- MoN4Na2Sn in I-4: HSE06 (remark: doubtful) directional harmonic mean hole mass ⟨1/mh*⟩⁻¹ 1.992 mₑ
- B4CCl6O in R3m: GLLB-SC (remark: doubtful) directional harmonic mean hole mass ⟨1/mh*⟩⁻¹ 5.310 mₑ
- C14H12O8S4 in P-1, -1% (001) biaxial strain: rVV10 directional harmonic mean hole mass ⟨1/mh*⟩⁻¹ 2.045 mₑ
- MgGeS3 in C2/c: TASK directional harmonic mean hole mass ⟨1/mh*⟩⁻¹ 1.179 mₑ
- H5PCl2 in Imm2: vdW-DF2 (remark: doubtful) directional harmonic mean hole mass ⟨1/mh*⟩⁻¹ 4.693 mₑ
- HfZrPtSe6 in Cm: r2SCAN+rVV10 directional harmonic mean hole mass ⟨1/mh*⟩⁻¹ 0.487 mₑ, Hill shear modulus 20.88 GPa, VRH-averaged elastic modulus E 52.07 GPa, Poisson's ratio from the Hill-averaged bulk and shear moduli 0.247
- HgS3Zn2 in P1: r2SCAN+rVV10 directional harmonic mean hole mass ⟨1/mh*⟩⁻¹ 0.571 mₑ
- BiO2Sr2Te3Y in Cm, +1.2% (001) biaxial strain: r2SCAN directional harmonic mean hole mass ⟨1/mh*⟩⁻¹ 0.607 mₑ, strain energy Es 1.625 meV/atom, mean in-plane stress σ∥ (positive = tensile) 0.830 GPa
- SrSnO3 in Imma, +2% biaxial strain in the (100) plane, other dimensions held: mBJ (remark: doubtful) directional harmonic mean hole mass ⟨1/mh*⟩⁻¹ 1.868 mₑ
- I6In2LaNa in R3: PBEsol directional harmonic mean hole mass ⟨1/mh*⟩⁻¹ 1.097 mₑ
- C3H2F6O4S2 in P2_1, at 4 GPa: PBEsol+D3(BJ) (remark: doubtful) directional harmonic mean hole mass ⟨1/mh*⟩⁻¹ 6.668 mₑ
- LuMg3N3O3Sc2 in C2/m: AM05 directional harmonic mean hole mass ⟨1/mh*⟩⁻¹ 0.256 mₑ
- C11H12FIN4O3 in P1, at 2 GPa: r2SCAN+D3(BJ) (remark: doubtful) directional harmonic mean hole mass ⟨1/mh*⟩⁻¹ 1.916 mₑ
- As2CsMg3PZn in Pmm2, -1% (010) biaxial strain: GAM (remark: doubtful) directional harmonic mean hole mass ⟨1/mh*⟩⁻¹ 0.419 mₑ
- CdMg3P3Rb in Pmm2, using the CsMg3CdP3 cell parameters: r2SCAN (remark: doubtful) directional harmonic mean hole mass ⟨1/mh*⟩⁻¹ 0.916 mₑ
- Sn2SeTe in Pmn21, +1.6% uniaxial strain along [100]: r2SCAN+rVV10 directional harmonic mean hole mass ⟨1/mh*⟩⁻¹ 0.192 mₑ, strain energy Es 1.023 meV/atom, uniaxial stress (+ tensile, − compressive) 0.671 GPa
- Ga2GeIn2O8 in C2/m, -3% (001) biaxial strain, out-of-plane dimension fixed: r2SCAN (remark: doubtful) directional harmonic mean hole mass ⟨1/mh*⟩⁻¹ 4.168 mₑ
- hafnium oxide in Pa-3: PBEsol+U (remark: doubtful) directional harmonic mean hole mass ⟨1/mh*⟩⁻¹ 1.188 mₑ
- H2O2U in R-3m: r2SCAN+D3(BJ) directional harmonic mean hole mass ⟨1/mh*⟩⁻¹ 0.769 mₑ
- Al5PSb4 in R3m, +1% (0001) biaxial strain: OFR2 directional harmonic mean hole mass ⟨1/mh*⟩⁻¹ 0.216 mₑ
- Na3Nb2S11 in C2/c: r2SCAN directional harmonic mean hole mass ⟨1/mh*⟩⁻¹ 1.971 mₑ
- Ba2SnTe3 in C2/c, -0.75% (001) biaxial strain: AM05 (remark: doubtful) directional harmonic mean hole mass ⟨1/mh*⟩⁻¹ 1.002 mₑ
- GaS in R-3m, -1% biaxial strain in the (10-10) plane: r2SCAN+rVV10 directional harmonic mean hole mass ⟨1/mh*⟩⁻¹ 0.482 mₑ
- ScAl3S4F4 in P3m1, on the lattice of Al3GaS4F4: rVV10 directional harmonic mean hole mass ⟨1/mh*⟩⁻¹ 2.634 mₑ, Hill shear modulus 13.54 GPa, VRH-averaged elastic modulus E 36.51 GPa, C11 83.01 GPa, C12 40.92 GPa